Relaxed structures from a DFT study of La on Sr's site next to a vacancy of Ti in SrTiO3 (I4/mcm)

They can include metastable forms, forms that only their symmetry keeps from distorting, and reference structures, such as a clean host or a free molecule. Many lattices were held, and may come from another functional. Learned potentials proposed many of the starting structures, and made any amorphous part.

A supercell with the defect (1 La, 78 O, 25 Sr and 25 Ti atoms, charge -3), relaxed in r2SCAN:
129
Lattice="11.0356 -5.5178 0 8.2767 8.2767 3.913 -2.7588 2.759 11.7386" pbc="T T T"
Sr 11.031 -2.754 1.95
O 8.322 -2.618 1.944
O 2.817 2.888 1.935
O 5.529 -0.096 1.971
O 11.068 -0.144 1.953
Sr 2.757 0.01 1.967
Sr 8.291 0.009 1.96
Sr 5.528 2.758 1.952
O 6.833 7.02 3.747
O 9.571 -4.216 3.814
O 4.056 1.281 3.841
O 9.587 1.269 3.834
O 15.074 1.292 3.802
O 1.306 1.538 3.76
O 12.32 1.511 3.793
O 9.559 6.789 3.818
Ti 8.274 -2.759 3.921
Ti 5.522 0.018 3.933
Ti 11.062 -0.002 3.939
O 6.806 1.514 3.861
Ti 2.75 2.759 3.921
Ti 8.284 2.757 3.909
Ti 13.781 2.772 3.929
Ti 5.496 5.523 3.927
Ti 11.013 5.527 3.941
O 4.289 -1.475 4.002
O 9.806 -1.475 3.997
O 7.054 -1.229 3.978
O 12.586 -1.237 3.989
O 4.286 4.027 3.981
O 9.801 4.036 4.014
O 15.307 4.034 4.003
O 7.08 4.288 4.025
O 12.54 4.268 3.974
O 5.613 5.671 5.724
O 8.291 -2.877 5.849
O 2.73 2.608 5.846
O 13.762 2.679 5.838
O 8.293 8.117 5.831
Sr 11.037 -2.754 5.881
Sr 2.765 0.001 5.898
Sr 8.28 0.017 5.876
O 5.549 0.113 5.874
O 11.091 0.112 5.859
O 8.346 2.642 5.868
Sr 11.04 2.753 5.892
Sr 13.781 5.534 5.875
O 11.034 5.665 5.866
Sr 13.953 0.026 5.979
Sr 16.539 2.675 5.961
Sr 5.485 2.853 5.955
La 8.048 5.507 6.044
O 6.809 -1.497 7.74
O 9.559 -1.27 7.701
O 6.932 3.972 7.689
O 3.973 4.106 7.741
O 12.278 4.079 7.733
O 9.548 4.301 7.712
O 15.063 4.314 7.719
Ti 8.281 -2.769 7.821
Ti 5.51 -0.006 7.839
Ti 11.041 0.006 7.841
Ti 13.828 2.739 7.848
Ti 2.772 2.794 7.826
Ti 8.252 2.754 7.838
O 1.255 4.001 7.764
Ti 11.051 5.52 7.842
O 1.475 1.221 7.913
O 7.024 1.249 7.914
O 12.518 1.276 7.911
O 4.24 1.423 7.895
O 9.813 1.47 7.895
O 15.194 1.601 7.868
O 7.155 6.859 7.857
O 9.831 7.066 7.884
Ti 8.28 8.27 7.857
Sr 5.514 2.908 9.665
Sr 2.931 5.517 9.673
Sr 8.157 5.506 9.743
Sr 5.541 8.129 9.699
O 8.329 -2.621 9.755
O 5.522 -0.139 9.779
O 11.029 -0.129 9.773
Sr 2.756 0.02 9.795
Sr 8.281 -0.003 9.791
Sr 0.014 2.762 9.795
O 2.769 2.829 9.804
Sr 11.045 2.763 9.785
O 8.324 2.876 9.789
O 13.79 2.917 9.779
O 11.037 5.415 9.778
Sr 13.798 5.509 9.796
O 8.3 8.418 9.779
O 5.553 5.418 9.927
O 6.813 1.485 11.622
O 12.327 1.482 11.619
O 9.547 6.774 11.644
O 12.336 6.973 11.641
Ti 5.51 0.006 11.746
Ti 11.056 0.003 11.733
O 4.048 1.265 11.681
O 9.578 1.268 11.659
O 1.288 1.49 11.689
Ti 2.767 2.772 11.742
Ti 13.798 2.753 11.745
Ti 5.525 5.523 11.704
Ti 11.012 5.513 11.745
O 4.038 6.804 11.674
O 6.815 7.006 11.707
O 9.787 -1.483 11.819
O 7.034 -1.265 11.8
Ti 8.268 2.757 11.752
O 9.781 4.024 11.825
O 15.289 4.044 11.805
O 1.507 4.242 11.799
O 12.513 4.235 11.819
Ti 8.29 8.293 11.762
O 7.016 9.767 11.811
O 4.246 4.022 11.856
O 7.031 4.222 11.869
O 13.808 2.635 13.65
Sr 11.037 2.755 13.697
Sr 8.265 5.542 13.701
Sr 13.775 5.521 13.692
O 11.048 5.664 13.681
O 8.291 8.178 13.705
Sr 5.509 8.27 13.692
O 5.534 5.637 13.755
Ti 16.541 5.519 15.647
